Calculated properties

At the DFT-HSE06 level, PbSnBr₆ (P312, trigonal) shows a calculated Eg^dir of 2.736 eV. According to DFT-PBEsol, Pd3AuCu4 (Pmm2) (-2% uniaxial strain along [001]) has an a-axis length of 3.864 Å, a unit-cell edge length b of 5.316 Å, a length of lattice vector c of 5.168 Å, a D_calc of 12.05 g/cm^3, a mean NN distance of 2.545 Å and a shortest center-to-vertex distance in the Cu coordination polyhedron of 2.521 Å. According to DFT (LDA), bct Sn (I4/mmm, tetragonal) has a DOS within ~0.2 eV of EF of 0.537 states/eV per atom, an average Fermi velocity of 15.37 10⁵ m/s, a VRH shear modulus G of 13.61 GPa, a Young's modulus (Voigt–Reuss–Hill average) of 37.93 GPa, an elastic tensor component C11 of 66.53 GPa and an elastic tensor component C12 of 51.32 GPa. Experimentally, Sn (I41/amd) has a Young's modulus of 45 GPa (293 K). Experimentally, Sn (tetragonal, I41/amd) has a shear modulus of 18.4 GPa. At the DFT-r2SCAN level, Si8C5Ge3 (Pm) (at 20 GPa) shows a DOS within ~0.4 eV of EF of 0.158 states/eV per atom. According to DFT (LDA), a sheet of SnSTe (+0.5% biaxial strain in its plane) (remark: doubtful) has a DOS within ~0.2 eV of EF of 0.261 states/eV per atom. According to PET-OMat-S (machine-learned potential), TiRu₃O₈ (Immm, orthorhombic) (+0.8% biaxial strain in the (001) plane) has a strain energy of 2.403 meV atom⁻¹ and an average in-plane stress (tensile positive) of 4.331 GPa. According to DFT-PBEsol, an atomically thin sheet of PtSe₂ (+1.5% biaxial strain in its plane) has a mean NN distance of 2.508 Å, a height difference Δz between the highest and lowest atoms of 2.530 Å, a shortest center-to-vertex distance in the Pt coordination polyhedron of 2.508 Å and a maximum first-shell Pt–neighbour separation r_max of 2.508 Å. At the PET-MAD-S 1.6 (machine-learned potential) level, Ta₂Ti₃CN₄ (Cm, monoclinic) shows a bulk modulus B of 250 GPa.